Simulation summary

H/Si(111) at a coverage of one H on every top-layer Si atom, etch step (*Si)3SiCl + HF(g) → (*Si)2SiClF + *SiH (HF breaking the Si-Si back bond), 1.15 nm² cell by transition-state theory on HSE06-D3(BJ)//r2SCAN+rVV10 (remark: r2SCAN+rVV10 missed its lab check on barriers; other bonds change too) => log₁₀ of the barrier-crossing rate (s⁻¹ per free site) from the gas phase at 25 °C and 1 Torr -29.5, log₁₀ of the barrier-crossing rate (s⁻¹ per free site) from the gas phase at 250 °C and 1 Torr -15.5, log₁₀ of the barrier-crossing rate (s⁻¹ per free site) from the gas phase at 600 °C and 1 Torr -8.0, log10 of the rate constant in s⁻¹ for reaction from the adsorbed state at 25 °C -23.6, log10 of the rate constant in s⁻¹ for reaction from the adsorbed state at 250 °C -8.4